Calculated properties

Formula	Symmetry	expt.	Method	Calculated band gap [eV]
AcSbTe	P4/nmm	-	r2SCAN meta-GGA	0.00
B50Na2O18Si5	P1	-	r2SCAN+rVV10	0.81
B2BaO6Zn2	P212121	-	r2SCAN meta-GGA	3.95
CuI	Pmm2	CuI (F-43m): band gap = 2.95 eV (298 K)	vdW-DF-cx	0.67